First-principles data

[PBE0-D3(BJ)/SMD//B3LYP-D4] aqueous cleavage of the P-O bond of PO(OH)2-OSi(OH)3 (a cluster model of phosphosilicate glass) by HF with H3O⁺, microsolvated by 3 additional H2O, c(preassociated etchant) = 1 mol/L, associative path (remark: this method missed its lab check): complexation free energy at 25 °C (reactant complex minus separated reactants) = -1.3 kJ mol⁻¹, Gibbs free energy of the first transition state (P-F bond formation and H transfer) relative to the separated reactants at 25 °C = 80.5 kJ mol⁻¹, Gibbs energy change from the separated reactants to the first intermediate (adduct) at 25 °C = 53.0 kJ mol⁻¹, Gibbs free energy of the second transition state (H transfer) relative to the separated reactants at 25 °C = 80.3 kJ mol⁻¹, free energy of intermediate 2 (an adduct) with respect to the isolated reactants at 25 °C = 80.8 kJ mol⁻¹, Gibbs energy of the third activated complex (breaking of the P-O bond and transfer of H) minus that of the separated reactants at 25 °C = 94.4 kJ mol⁻¹
[ωB97M-V//ωB97X-D3(BJ)] the gas-phase dissociation Al(iPr)Cl2⁻ → AlCl2⁻ + iPr (remark: not checked against measurements): dissociation energy (T = 0 K) = 1.56 eV
[transition-state theory on CCSD(T)//PBE0-D3(BJ)] the gas-phase reaction SeH(OiPr) → SeH(OH) + propene (remark: not checked against measurements): log10 of the high-pressure-limit rate constant in s⁻¹ at 200 °C = -12.9, log10 of the high-pressure-limit rate constant in s⁻¹ at 300 °C = -8.2, log10 of the high-pressure-limit rate constant in s⁻¹ at 400 °C = -4.9
[HSE06-D3(BJ)//r2SCAN+rVV10] amorphous Si3N4 with 4.3 NH2 and 4.3 NH per nm², reaction [C3H4F3S]* + MoO2Cl2 → Cl* + [C3H4F3S]MoO2Cl at a full inhibitor layer of CF3C2H4SH (bound by CF3C2H4SH + NH2* → C3H4SF3* + NH3; 3.4 per nm²), 1.16 nm² cell (remark: not checked against measurements; its edge-sharing tetrahedra may be unusually reactive; one patch of a glass that a learned potential made; the slab has a lower form): energy of the adsorbed products relative to the separated reactants = -0.71 eV, energy of the separated products relative to the separated reactants = 0.32 eV